L12 ThRh₃ / PBEsol / ω_ln: 14.6 meV / product λ⟨ω²⟩ of EPC constant and mean square phonon frequency: 79 meV²
beta-TeO2 in Pbca, temperature: 300, bands: hse06, carriers: holes, doping: 19 / strained cells' levels (r2SCAN, without spin-orbit coupling) / deformation potential constant for holes: 1.5 eV